Task: estimate the r2SCAN ΔSCF on r2SCAN+rVV10 geometries result for a Ta atom (bonded to 5 F, and to O of the surface) of intact adsorbed TaF5 on hydroxylated α-Al2O3 (0001) facet with bridge-bonded OH at a surface concentration of 15.3/nm² (areal coverage of 0.73 per square nanometer) (remark: not checked against measurements; a bond of the surface opens; less sure for a transition metal in a compound).
Answer: initial-state component of the Ta 4f7/2 binding energy shift with respect to Ta coordinated by 5 F atoms in gaseous TaF5 -1.57 eV

Task: estimate the r2SCAN ΔSCF on r2SCAN+rVV10 geometries result for a Ta atom (bonded to 5 Cl, and to O of the surface) of intact adsorbed TaCl5 on hydroxylated m-HfO2(-111) with terminal and bridging OH coverages of 2.3 and 2.3 nm⁻² (areal coverage of 0.76 per square nanometer) (remark: not checked against measurements; a bond of the surface opens; less sure for a transition metal in a compound).
Answer: initial-state component of the Ta 4f7/2 binding energy shift with respect to Ta coordinated by 5 Cl atoms in gaseous TaCl5 -0.64 eV